{"formula": "gas-phase dissociation InCl(OEt) → In(OEt) + Cl", "xc": "r2SCAN-D4//ωB97X-D3(BJ)", "remark": "not checked against measurements", "bond dissociation energy at 0 K [eV]": 2.26}
{"formula": "Pca2₁ Hf0.5Zr0.5O2 with 3.12% Zn on cation sites, compensated by vacancies on 1.56% of O sites", "case": "stress-free, one quasi-random Zr16Hf15ZnO63 cell, uniform polarization reversal through the tetragonal structure", "xc": "DFT-PBEsol", "remark": "the same calculation in r2SCAN+rVV10 missed its lab check; real films switch at far lower fields", "intrinsic coercive field from the path's steepest slope (forward) [MV/cm]": 10.5, "intrinsic coercive field from the path's steepest slope (backward) [MV/cm]": 9.9}